ScCu2GaO4 (P-3m1), +0.75% biaxial strain in the (0001) plane
functional: PET-OMat-S (machine-learned potential)
mean κ_lat (T = 300 K): 11.18 W/(m·K)
κ_L perpendicular to c at room temperature: 8.924 W/(m·K)
lattice thermal conductivity in the c direction at room temperature: 15.69 W/(m·K)
Tr(κ_L)/3 at room temperature with zero isotopic mass variance: 11.35 W/(m·K)

orthorhombic Y3Zn2 (Cmmm, No. 65)
functional: PET-OMAD-S (machine-learned potential)
bulk elastic modulus: 48 GPa

trigonal Hg6SSeTe4 (P3m1, No. 156)
functional: DFT-r2SCAN
formation energy from the elements: -0.18 eV per atom

hexagonal V4SiC2S (P-6m2, No. 187), in the Ti4SiC2S lattice
functional: DFT-PBEsol
electronic density of states near the Fermi level (within about 0.2 eV): 0.778 states/eV per atom

FeCoAl2 (Fm-3m), at 15 GPa
functional: MS2
cell volume per atom: 10.7 Å³ per atom

orthorhombic Ca2Pt2CoNiP4 (C222, No. 21)
functional: DFT-PBEsol
bulk elastic modulus: 132 GPa

hexagonal Re9C2N (P-62m, No. 189)
functional: rVV10
electronic density of states near the Fermi level (within about 0.4 eV): 0.421 states/eV per atom

CuIn (P63/mmc), -1.5% uniaxial strain along [1-100]
functional: DFT (LDA)
cell volume per atom: 17.7 Å³ per atom

orthorhombic Na2PtSe2 (Cmc2_1, No. 36), -1.2% [010] uniaxial strain
functional: DFT-PBEsol
calculated bandgap energy: 0.81 eV

orthorhombic ordered Sn0.1Si0.9 (Imm2, No. 44)
functional: DFT-PBEsol
lowest optical phonon frequency at Γ (imaginary shown as negative): 70.19 cm⁻¹
mean κ_lat (T = 300 K): 33.27 W/(m·K)
Tr(κ_L)/3 at room temperature with zero isotopic mass variance: 35.25 W/(m·K)

monoclinic ordered Ba0.125Sr0.875Si2 (Pm, No. 6)
functional: rev-vdW-DF2
remark: doubtful: it includes the strain energy of another functional's geometry
formation energy from the elements: -0.30 eV per atom

Mo3W (Pm-3n)
functional: DFT-r2SCAN
electronic density of states near the Fermi level (within about 0.2 eV): 0.468 states/eV per atom

rhombohedral SrLa2HfO6 (R3, No. 146)
functional: DFT-HSE06
calculated E_g (direct): 6.021 eV

tetragonal BaMgGa3 (I-4m2, No. 119)
functional: DFT-PBEsol
elastic tensor component C33: 77.85 GPa
elastic tensor component C44: 45.53 GPa
VRH Poisson's ratio: 0.218
polycrystalline longitudinal sound velocity: 4.139 km/s
polycrystalline shear wave velocity: 2.486 km/s
Debye characteristic temperature from elastic data: 287.8 K

orthorhombic ordered Cs0.5Rb0.5O (Imm2, No. 44)
functional: DD-r2SCANH
calculated bandgap energy: 4.70 eV

NbRu3 (I4/mmm)
functional: DFT-r2SCAN
ρλ perpendicular to the c-axis: 5.843 10⁻¹⁶ Ω m²
out-of-plane (c-axis) ρλ product: 5.404 10⁻¹⁶ Ω m²

hexagonal V2Rh3Ir3 (P-6m2, No. 187)
functional: HSE12s
electronic density of states near the Fermi level (within about 0.2 eV): 0.389 states/eV per atom

tetragonal KLiO (P4/nmm, No. 129)
functional: DFT-HSE06
calculated bandgap energy: 4.88 eV

hexagonal AuGe (P6_3/mmc, No. 194)
functional: DFT-PBEsol
ρ(300 K): 22.1 micro-ohm cm

orthorhombic ordered In0.4Al0.6As0.6P0.4 (Imm2, No. 44), under 4 GPa
functional: DFT-PBEsol
cell volume per atom: 22.6 Å³ per atom

orthorhombic Ti3MoW2Ge2Si (Amm2, No. 38)
functional: WC
remark: doubtful: it includes the strain energy of another functional's geometry
ΔH_mix relative to Ti3Mo3Ge2Si (P-62m) and Ti3W3Ge2Si (P-62m): -1.290 meV atom⁻¹

rhombohedral Al3B2Sb5 (R3m, No. 160)
functional: DFT-PBEsol
formation energy from the elements: 0.27 eV per atom

TaNb3As2P2 (Cm)
functional: MACE-MPA-0 (machine-learned potential)
remark: without LO-TO splitting
highest optical phonon frequency at Γ: 308 cm⁻¹

Ag4Al3 (Immm), -1% biaxial strain in the (001) plane
functional: DFT-PBEsol
electronic density of states near the Fermi level (within about 0.2 eV): 0.253 states/eV per atom
strain energy per atom: 1.338 meV atom⁻¹
mean in-plane stress σ_∥ (positive = tensile): -1.507 GPa

orthorhombic RuAsP (Pmn2_1, No. 31), +3% biaxial strain in (001), no Poisson relaxation
functional: DFT-PBEsol
calculated E_g (direct): 0.801 eV

orthorhombic molybdenum monophosphide (Cmcm, No. 63)
functional: DFT-PBEsol
electronic density of states near the Fermi level (within about 0.2 eV): 0.592 states/eV per atom
Fermi velocity averaged over the Fermi surface: 5.055 10⁵ m/s

cubic LuZn2In (Fm-3m, No. 225)
functional: DFT (LDA)
bulk elastic modulus: 83 GPa

cubic YCu2Pb (Fm-3m, No. 225)
functional: DFT-PBEsol
bulk elastic modulus: 84 GPa

Sr2SiGeO6 (P21)
functional: MACE-MPA-0 (machine-learned potential)
modulus of rigidity (Hill average): 28.55 GPa
Hill Young's modulus E_H: 70.51 GPa
VRH Poisson's ratio: 0.235
polycrystalline longitudinal sound velocity: 4.535 km/s
polycrystalline shear wave velocity: 2.670 km/s
Debye characteristic temperature from elastic data: 353.9 K

ZnAlInTiO6 (R3)
functional: MACE-MPA-0 (machine-learned potential)
formation energy from the elements: -2.43 eV per atom

tetragonal AgZr6Al (P4/mmm, No. 123)
functional: PET-OMat-S (machine-learned potential)
modulus of rigidity (Hill average): 40.00 GPa
Hill Young's modulus E_H: 104.6 GPa
elastic tensor component C11: 127.9 GPa
elastic tensor component C12: 72.36 GPa
elastic tensor component C13: 70.46 GPa
elastic tensor component C33: 131.7 GPa

triclinic ordered InAl0.5Ga0.5Te3 (P1, No. 1)
functional: PET-MAD-S 1.6 (machine-learned potential)
lowest optical phonon frequency at Γ (imaginary shown as negative): 34.97 cm⁻¹